Calculated properties

Crystal; Symmetry; System; Method; Remark; Result
Sc5S2; No. 15; (001) facet, 12.4 Å thin film; PBEsol; -; surface energy 1.36 J/m²
Zr2Ti2CrN5; No. 107; neutral vacancy on the zirconium sublattice (VZr) (site 2 of 2), 50-atom supercell; r²SCAN+rVV10; "not the ground state; doubtful"; net spin moment of the cell 14.6 μB
Al4Hf2ZrC6; R-3m; Zn substituting for Al (site 1 of 2), 1 in 16; r²SCAN+SOC; -; density of states within about 0.4 eV of the Fermi level 0.156 states/eV per atom
Co5Al6; No. 12; tin-for-aluminum substitution (SnAl) (12-fold site), sublattice concentration 1/18; r2SCAN; -; substitution energy 1.24 eV
TaN; No. 109; (110) facet, 5.1 Å thin film; PBEsol; -; electron affinity 3.01 eV
Li4NCl; No. 12; cobalt-for-lithium substitution (CoLi) (6-fold site), ε_biaxial = -1.5%, strain plane (10-10) in the ordered-cell basis, doping level 1/16; PBEsol; -; "net spin moment of the cell 2 μB; largest spin moment on one atom 1.606 μB"
Ba2MgP2; Cmc21; neutral Ba vacancy (9-fold site), 30-atom cell, from the pure elements; optB86b-vdW; doubtful: it includes the strain energy of another functional's geometry; formation energy 4.87 eV
TiSn2PtSe8; No. 10; neutral vacancy on the selenium sublattice (VSe) (next to 2 Sn and 1 Ti), 24-atom supercell; HSE06; -; density of states within about 0.4 eV of the Fermi level 0.115 states/eV per atom
ordered Na0.125Li0.875; No. 229; -; PET-OMat-S (machine-learned potential); -; "energy of mixing from Na and Li in the Im-3m structure 26.19 meV/atom; Poisson's ratio (Hill average) 0.347"
Ti4In; No. 71; (010) facet, 3.9 Å thin film; LDA; -; work function 3.32 eV
WPt3; No. 59; neutral antisite tungsten on the platinum sublattice (WPt) (site 2 of 2), 32-atom supercell; PBEsol; -; density of states within about 0.4 eV of the Fermi level 0.645 states/eV per atom
Ta4Mn; I4/m; (110) surface, 5.1 Å film; HSE06; -; density of states within about 0.2 eV of the Fermi level 0.874 states/eV per atom
Mg3Nb6O11; No. 164; selenium-for-magnesium substitution (SeMg) (6-fold site), sublattice concentration 1/6; PBEsol; doubtful: the moment doesn't fit the electron count, so bands are partly filled on this k-mesh; "net spin moment of the cell 0.738 μB; largest spin moment on one atom 0.035 μB"
KRbReBr6; No. 216; -; HSE06; not the ground state; largest spin moment on one atom 2.003 μB
Cd2SnO4; Pbam; (010) surface, 9.9 Å film; vdW-DF3-opt2; -; ionization energy 6.07 eV
Hf2CSb; P63/mmc; -; HSE06; doubtful: it includes the strain energy of another functional's geometry; formation energy -0.85 eV per atom